Compound; Symmetry; Case; Functional; Remark; Result
beta-Si3N4; P63/m; C on Si's site next to Hf on Si's site, net spin 1 μB at charge -1 and 0 μB at charge -2; r2SCAN; "it has rearranged away from the named sites; from an extrapolated curve; such values missed their lab check"; relaxation energy (charge -1, from the geometry of charge -2) 2.77 eV
2H-aluminium nitride; -; strontium incorporated on the aluminum sublattice (Sr_Al), spin magnetic moments of 1 and 0 μB in charge states 0 and -1, respectively; DD-r2SCAN; such values missed their lab check; "relaxation energy (charge 0, from the geometry of charge -1) 0.87 eV; Huang Rhys factor (charge 0, from the geometry of charge -1) 21; effective phonon energy (charge 0, along the 0/-1 configuration coordinate) 35 meV; relaxation energy (charge -1, from the geometry of charge 0) 0.92 eV; Huang Rhys factor (charge -1, from the geometry of charge 0) 21; effective phonon energy (charge -1, along the 0/-1 configuration coordinate) 37 meV"
α-quartz silicon(IV) oxide; P3221; hydrogen interstitial next to a vacant silicon site (H_i–Va_Si), net spin moment: 1 μB for charge -2, 0 μB for charge -3, metastable defect configuration for charge -2; HISS; "one charge is never the lowest (negative U); an unsure charge correction; such values missed their lab check"; "relaxation energy (charge -2, from the geometry of charge -3) 1.43 eV; Huang Rhys factor (charge -2, from the geometry of charge -3) 31; effective phonon energy (charge -2, along the -2/-3 configuration coordinate) 38 meV; relaxation energy (charge -3, from the geometry of charge -2) 1.47 eV; Huang Rhys factor (charge -3, from the geometry of charge -2) 30; effective phonon energy (charge -3, along the -2/-3 configuration coordinate) 41 meV"
c-elemental silicon; -; substitutional selenium atom next to a substitutional platinum atom (Se_Si–Pt_Si), spin magnetic moments of 0 and 1 μB in charge states +2 and +1, respectively; HSE06; such values missed their lab check; "relaxation energy (charge +2, from the geometry of charge +1) 0.13 eV; Huang Rhys factor (charge +2, from the geometry of charge +1) 6.5; effective phonon energy (charge +2, along the +2/+1 configuration coordinate) 20 meV; relaxation energy (charge +1, from the geometry of charge +2) 0.13 eV; Huang Rhys factor (charge +1, from the geometry of charge +2) 6.4; effective phonon energy (charge +1, along the +2/+1 configuration coordinate) 20 meV"
indium gallium zinc oxide; P2/m; vacant zinc site next to tungsten incorporated on the indium sublattice (Va_Zn–W_In), ordered-cation cell, In site, coordination number 6 (O), d_avg = 2.19 Å, M = 1 μB (q = +2), M = 0 μB (q = +1); HSE06; such values missed their lab check; "relaxation energy (charge +2, from the geometry of charge +1) 0.86 eV; Huang Rhys factor (charge +2, from the geometry of charge +1) 32; effective phonon energy (charge +2, along the +2/+1 configuration coordinate) 21 meV; relaxation energy (charge +1, from the geometry of charge +2) 1.48 eV; Huang Rhys factor (charge +1, from the geometry of charge +2) 44; effective phonon energy (charge +1, along the +2/+1 configuration coordinate) 30 meV"
α-aluminum(III) oxide; -; silver interstitial (Ag_i), net spin moment: 1 μB for charge 0, 0 μB for charge -1, metastable defect configuration for charge 0; HISS; "one charge is never the lowest (negative U); such values missed their lab check"; "relaxation energy (charge 0, from the geometry of charge -1) 2.01 eV; Huang Rhys factor (charge 0, from the geometry of charge -1) 59; effective phonon energy (charge 0, along the 0/-1 configuration coordinate) 29 meV; relaxation energy (charge -1, from the geometry of charge 0) 2.00 eV; Huang Rhys factor (charge -1, from the geometry of charge 0) 39; effective phonon energy (charge -1, along the 0/-1 configuration coordinate) 45 meV"
4H-carborundum; P63mc; vacant silicon site next to chlorine incorporated on the carbon sublattice (Va_Si–Cl_C), hk pair with h on the C sublattice and k on the Si sublattice, net magnetic moment 1 μB when the charge is 0 and 0 μB when it is -1; r2SCAN; such values missed their lab check; "relaxation energy (charge 0, from the geometry of charge -1) 0.27 eV; Huang Rhys factor (charge 0, from the geometry of charge -1) 4.0; effective phonon energy (charge 0, along the 0/-1 configuration coordinate) 56 meV; relaxation energy (charge -1, from the geometry of charge 0) 0.34 eV; Huang Rhys factor (charge -1, from the geometry of charge 0) 4.7; effective phonon energy (charge -1, along the 0/-1 configuration coordinate) 62 meV"
zincblende gallium(III) antimonide; -; vacant antimony site (Va_Sb), spin magnetic moments of 1 and 0 μB in charge states 0 and -1, respectively; DD-r2SCAN; "one charge is never the lowest (negative U); the same atoms are lower as another defect; from an extrapolated curve; such values missed their lab check"; relaxation energy (charge 0, from the geometry of charge -1) 0.43 eV
cubic BAs; F-43m; Cu on B's site, net spin 2 μB at charge 0 and 1 μB at charge -1; r2SCAN; "the spin is unsure; such values missed their lab check"; "relaxation energy (charge 0, from the geometry of charge -1) 0.04 eV; Huang Rhys factor (charge 0, from the geometry of charge -1) 2.8; effective phonon energy (charge 0, along the 0/-1 configuration coordinate) 16 meV; relaxation energy (charge -1, from the geometry of charge 0) 0.06 eV; Huang Rhys factor (charge -1, from the geometry of charge 0) 2.8; effective phonon energy (charge -1, along the 0/-1 configuration coordinate) 22 meV"
HfO2; Pca21; Mg on Hf's site, net spin 1 μB at charge +1 and 0 μB at charge 0, in a metastable form at charge 0; HSE06; "the same atoms are lower as another defect; from an extrapolated curve; such values missed their lab check"; "relaxation energy (charge +1, from the geometry of charge 0) 1.20 eV; Huang Rhys factor (charge +1, from the geometry of charge 0) 34"
hafnium zirconate; Pc; carbon incorporated on the oxygen sublattice (C_O), on the O site with 2 Hf + 2 Zr neighbours at a mean 2.19 Å, and after electron capture on the O site with 2 Hf + 2 Zr neighbours at a mean 2.19 Å, net spin 0 μB at charge +4 and 1 μB at charge +3, metastable at charge +3; DD-r2SCAN; "it has rearranged away from the named sites; such values missed their lab check"; "relaxation energy (charge +4, from the geometry of charge +3) 1.35 eV; Huang Rhys factor (charge +4, from the geometry of charge +3) 51; effective phonon energy (charge +4, along the +4/+3 configuration coordinate) 23 meV; effective phonon energy (charge +3, along the +4/+3 configuration coordinate) 22 meV"
anatase TiO2; I41/amd; Sc on Ti's site, net spin 1 μB at charge 0 and 0 μB at charge -1; r2SCAN; "the same atoms are lower as another defect; from an extrapolated curve; such values missed their lab check"; "relaxation energy (charge 0, from the geometry of charge -1) 0.72 eV; Huang Rhys factor (charge 0, from the geometry of charge -1) 17"
beta-Ga2O3; C2/m; Co on Ga's site, on the Ga site with 6 O neighbours at a mean 2.00 Å, net spin 2 μB at charge 0 and 3 μB at charge -1, in a metastable form at charge 0; DD-r2SCAN; "a lower electronic state was found; such values missed their lab check"; "relaxation energy (charge 0, from the geometry of charge -1) 1.15 eV; Huang Rhys factor (charge 0, from the geometry of charge -1) 21; effective phonon energy (charge 0, along the 0/-1 configuration coordinate) 49 meV; relaxation energy (charge -1, from the geometry of charge 0) 1.25 eV; Huang Rhys factor (charge -1, from the geometry of charge 0) 25; effective phonon energy (charge -1, along the 0/-1 configuration coordinate) 46 meV"
zincblende gallium monoarsenide; -; hydrogen interstitial next to nitrogen incorporated on the arsenic sublattice (H_i–N_As), net spin moment: 1 μB for charge 0, 0 μB for charge -1, metastable defect configuration for charge 0; DD-r2SCAN; "from an extrapolated curve; such values missed their lab check"; relaxation energy (charge 0, from the geometry of charge -1) 0.81 eV
B4 zinc monoxide; -; vacant oxygen site next to silver incorporated on the zinc sublattice (Va_O–Ag_Zn), spin magnetic moments of 1 and 0 μB in charge states +2 and +1, respectively; DD-r2SCAN; such values missed their lab check; "relaxation energy (charge +2, from the geometry of charge +1) 0.81 eV; Huang Rhys factor (charge +2, from the geometry of charge +1) 54; effective phonon energy (charge +2, along the +2/+1 configuration coordinate) 12 meV; relaxation energy (charge +1, from the geometry of charge +2) 0.99 eV; Huang Rhys factor (charge +1, from the geometry of charge +2) 62; effective phonon energy (charge +1, along the +2/+1 configuration coordinate) 13 meV"
zircon-type hafnium(IV) silicate; -; boron incorporated on the silicon sublattice (B_Si), spin magnetic moments of 2 and 1 μB in charge states +1 and 0, respectively; r2SCAN; "the same atoms are lower as another defect; one charge would lose its carrier to a band; from an extrapolated curve; such values missed their lab check"; "relaxation energy (charge +1, from the geometry of charge 0) 0.65 eV; Huang Rhys factor (charge +1, from the geometry of charge 0) 19"
ZrSiO4; I41/amd; Y on Zr's site, net spin 1 μB at charge 0 and 0 μB at charge -1; HISS; "from an extrapolated curve; such values missed their lab check"; "relaxation energy (charge 0, from the geometry of charge -1) 1.50 eV; Huang Rhys factor (charge 0, from the geometry of charge -1) 38"
monoclinic zirconium(IV) oxide; P21/c; interstitial zirconium (Zr_i), spin magnetic moments of 1 and 0 μB in charge states +3 and +2, respectively; HSE06; such values missed their lab check; "relaxation energy (charge +3, from the geometry of charge +2) 0.79 eV; Huang Rhys factor (charge +3, from the geometry of charge +2) 19; effective phonon energy (charge +3, along the +3/+2 configuration coordinate) 33 meV; relaxation energy (charge +2, from the geometry of charge +3) 0.70 eV; Huang Rhys factor (charge +2, from the geometry of charge +3) 18; effective phonon energy (charge +2, along the +3/+2 configuration coordinate) 30 meV"
bixbyite diindium trioxide; Ia-3; ruthenium incorporated on the indium sublattice (Ru_In), In site with O coordination number 6 and average bond distance 2.18 Å, supercell moment 2 μB for charge +1, 1 μB for charge 0; r2SCAN; "one charge would lose its carrier to a band; such values missed their lab check"; "relaxation energy (charge +1, from the geometry of charge 0) 0.60 eV; Huang Rhys factor (charge +1, from the geometry of charge 0) 11; effective phonon energy (charge +1, along the +1/0 configuration coordinate) 46 meV; effective phonon energy (charge 0, along the +1/0 configuration coordinate) 43 meV"
diamond-cubic germanium; -; substitutional carbon atom next to a substitutional bismuth atom (C_Ge–Bi_Ge), spin magnetic moments of 1 and 0 μB in charge states 0 and -1, respectively; r2SCAN; "one charge would lose its carrier to a band; from an extrapolated curve; such values missed their lab check"; "relaxation energy (charge -1, from the geometry of charge 0) 0.04 eV; Huang Rhys factor (charge -1, from the geometry of charge 0) 2.9"
wurtzite CdSe; P63mc; As on Se's site; HSE06; "unreliable, as a larger cell changes the relaxation energy greatly; not checked against measurements"; relaxation energy (electron capture at charge 0) 0.34 eV
wurtzite gallium mononitride; P63mc; fluorine interstitial next to lithium incorporated on the gallium sublattice (F_i–Li_Ga), spin magnetic moments of 0 and 1 μB in charge states -1 and -2, respectively; r2SCAN; "a lower electronic state was found; such values missed their lab check"; relaxation energy (charge -1, from the geometry of charge -2) 1.30 eV
rhombohedral perovskite lanthanum aluminium oxide; -; copper incorporated on the aluminum sublattice (Cu_Al), spin magnetic moments of 2 and 1 μB in charge states 0 and -1, respectively; HSE06; such values missed their lab check; "relaxation energy (charge 0, from the geometry of charge -1) 1.01 eV; Huang Rhys factor (charge 0, from the geometry of charge -1) 23; effective phonon energy (charge 0, along the 0/-1 configuration coordinate) 36 meV; relaxation energy (charge -1, from the geometry of charge 0) 1.09 eV; Huang Rhys factor (charge -1, from the geometry of charge 0) 25; effective phonon energy (charge -1, along the 0/-1 configuration coordinate) 37 meV"
3C-gallium monophosphide; -; gallium antisite on the phosphorus site (Ga_P), spin magnetic moments of 3 and 2 μB in charge states +1 and 0, respectively; HSE06; "the spin is unsure; such values missed their lab check"; "relaxation energy (charge +1, from the geometry of charge 0) 0.28 eV; Huang Rhys factor (charge +1, from the geometry of charge 0) 14; effective phonon energy (charge +1, along the +1/0 configuration coordinate) 19 meV; relaxation energy (charge 0, from the geometry of charge +1) 0.32 eV; Huang Rhys factor (charge 0, from the geometry of charge +1) 14; effective phonon energy (charge 0, along the +1/0 configuration coordinate) 22 meV"